First-principles data

[DFT (r2SCAN)] baddeleyite (zirconium(IV) oxide), complex formed by F replacing O and H at an interstitial site, charge state 0, 3-fold coordinated O site, C1 symmetry: mean H–Zr distance over 2 neighbors of the defect H atom in a 72-site cell with one k-point = 2.048 Å, F–H bond length at the defect (72-site supercell, single k-point) = 2.158 Å, net integrated spin magnetization = 0 Bohr magnetons